K₂TlCl₃ (Immm)
functional: DFT-HSE06
ΔH_f: -1.75 eV per atom

MgHg₂ZnTe₄ (R3m)
functional: DFT-PBEsol
ΔH_f: -0.36 eV per atom

Pd₂PtSe₆ (R3̄)
functional: DFT-HSE06
remark: doubtful: it includes the strain energy of another functional's geometry
ΔH_f: -0.35 eV per atom

In₄P₃Bi (P4̄3m)
functional: DFT (LDA)
remark: doubtful: it includes the strain energy of another functional's geometry
ΔH_f: -0.07 eV per atom

MoNbAl₂ (P4/mmm)
functional: DFT-PBEsol
ΔH_f: -0.18 eV per atom

TiSi₄C₅ (Imm2)
functional: PET-OMAD-S (machine-learned potential)
ΔH_f: -0.16 eV per atom

Pd₇Li (Fm3̄m)
functional: PET-MAD-S 1.6 (machine-learned potential)
ΔH_f: -0.17 eV per atom

MgAl₂HfN₄ (P2/m)
functional: DFT-HSE06
ΔH_f: -1.42 eV per atom

Ti₆InBi (Pm3̄)
functional: PET-OMAD-S (machine-learned potential)
ΔH_f: -0.18 eV per atom

cubic Laves phase TiCr₂
functional: DFT-PBEsol
ΔH_f: -0.12 eV per atom

TiNb₂WN₄ (P3m1)
functional: DFT-r2SCAN
ΔH_f: -1.19 eV per atom

KLi₂Sb (R3m)
functional: DFT-r2SCAN
ΔH_f: -0.68 eV per atom

KNa2P (Fm-3m)
functional: DFT (LDA)
ΔH_f: -0.34 eV per atom

Ag7Cu (Fm-3m)
functional: LAK
remark: doubtful: it includes the strain energy of another functional's geometry
ΔH_f: 0.11 eV per atom

TiNb₅Fe₄Pd₂ (I4/mmm)
functional: DFT-PBEsol
ΔH_f: -0.22 eV per atom

NbAu (Pmma)
functional: PET-OMat-S (machine-learned potential)
ΔH_f: -0.12 eV per atom